Ca3Ag8Al [R3m, No. 160] by r²SCAN → states at the Fermi level 0.40 per eV per atom
VMoIr2 [P4/mmm, No. 123] by r²SCAN → states at the Fermi level 0.82 per eV per atom
CaIr2Zn4 [I4/mmm] by r²SCAN → states at the Fermi level 0.51 per eV per atom
SrCa4Ga2 [P21/m] by r²SCAN → states at the Fermi level 0.48 per eV per atom
NiInZrTe3 [P21/m, No. 11] by r2SCAN+rVV10 → states at the Fermi level 0.43 per eV per atom
Ca3Ni2Cu2As4 [P-3m1, No. 164] by r²SCAN → states at the Fermi level 0.36 per eV per atom
Y3Cu4Si4 [Immm, No. 71] by r²SCAN → states at the Fermi level 0.42 per eV per atom
Rh2Ga [I4/mmm, No. 139] by r²SCAN → states at the Fermi level 1.19 per eV per atom
Hf2CuIn [P4/mmm] by r²SCAN → states at the Fermi level 0.61 per eV per atom
PdPtZnGa [F-43m, No. 216] by r²SCAN → states at the Fermi level 0.36 per eV per atom
BaAu2BiP [P21/m, No. 11] by r2SCAN+rVV10 → states at the Fermi level 0.18 per eV per atom
Ba4Cu3Ga [Pmm2] by r²SCAN → states at the Fermi level 0.87 per eV per atom
Ca2Au3In [Imm2] by r²SCAN → states at the Fermi level 0.53 per eV per atom
Hf3Zr4Co2 [C2/m, No. 12] by r²SCAN → states at the Fermi level 0.94 per eV per atom
MgNi6ZnN2 [Fm-3m, No. 225] by r²SCAN → states at the Fermi level 0.52 per eV per atom
Hf3Zn [Pm-3m, No. 221] by r²SCAN → states at the Fermi level 0.57 per eV per atom